Computed values

We ran r²SCAN+U on BiCr3(BO3)4 (#155) and found that its volume per atom is 9.9 Å3/atom.
We ran r²SCAN+rVV10 on C2H5N3OS (P21/c) and found that its u_rms(C) along a at 298 K is 0.137 Å, its u_rms(C) along b at 298 K is 0.163 Å, its C c-axis RMS displacement at 298 K is 0.151 Å, its u_rms(H) along a at 298 K is 0.188 Å, its u_rms(H) along b at 298 K is 0.228 Å and its H c-axis RMS displacement at 298 K is 0.238 Å.
When wurtzite MgS is calculated with r2SCAN meta-GGA, the refractive index for light polarized perpendicular to the c axis is 1.931 and the refractive index for light polarized along the c axis is 1.953. When MgS (B1, Fm-3m) is measured, the refractive index is 2.271 (at 589 nm). When MgS (Fm-3m) is measured, the refractive index is 2.268 (at 589 nm, 298 K).
We ran r²SCAN+rVV10 on HgCdSe2 (#115) (temp. 300 K) and found that its 50% thermal conductivity accumulation frequency is 39 cm^-1 and its 90% thermal conductivity accumulation frequency is 99 cm^-1.
When Ba2NbF8 (Cm) is calculated with r2SCAN meta-GGA, the E above hull is 55 meV atom⁻¹, the cohesive energy Ec is 5.39 eV atom⁻¹ and the theoretical density is 5.08 g cm⁻³.
We ran r2SCAN meta-GGA on ErTaO4 (P2/c) and found that its conduction-band Fröhlich electron–phonon coupling constant is 3.36, its polaron binding energy E_pol (electron) is 248 meV, its electron-polaron mass m_pol is 4.1 mₑ, its Fröhlich electron-phonon coupling parameter for holes is 3.60, its binding energy of the hole polaron is 267 meV and its hole-polaron mass m_pol is 5.3 mₑ.
When Li2TaNbO6 (#146) is calculated with r2SCAN meta-GGA, the F_vib(50 K) is 69 meV atom⁻¹, the F_vib(100 K) is 68 meV atom⁻¹, the F_vib(200 K) is 61 meV atom⁻¹, the F_vib(298 K) is 46 meV atom⁻¹, the F_vib(600 K) is -34 meV atom⁻¹ and the F_vib(1000 K) is -196 meV atom⁻¹.
When Zn2MoO4(TeO3) (#4) is calculated with r2SCAN meta-GGA (remark: signs depend on the cell's orientation), the SHG coefficient d16 is -0.93 pm/V, the SHG coefficient d14 is 0.59 pm/V, the SHG coefficient d23 is -0.42 pm/V and the SHG coefficient d22 is -0.41 pm/V.
When Dy6FeTe2 (#189) is calculated with r²SCAN+rVV10 (remark: 4f levels left out), the electronic density of states N(EF) with SO coupling is 0.78 per eV per atom.
We ran r²SCAN+rVV10 on BaC2O4·2H2O (#14) and found that its per-axis rms displacement of Ba atoms from equilibrium at 298 K is 0.106 Å, its per-axis rms displacement of H atoms from equilibrium at 298 K is 0.178 Å, its per-axis rms displacement of C atoms from equilibrium at 298 K is 0.109 Å and its per-axis rms displacement of O atoms from equilibrium at 298 K is 0.136 Å.
We ran r2SCAN meta-GGA on Ca2GaIrO6 (#14) (remark: without LO-TO splitting) and found that its highest Γ-point phonon frequency is 755 cm^-1.
We ran r2SCAN meta-GGA on NiGaCr4S8 (#216) and found that its per-axis rms displacement of Ni atoms from equilibrium at 298 K is 0.085 Å, its per-axis rms displacement of Ga atoms from equilibrium at 298 K is 0.078 Å, its per-axis rms displacement of Cr atoms from equilibrium at 298 K is 0.074 Å and its per-axis rms displacement of S atoms from equilibrium at 298 K is 0.076 Å.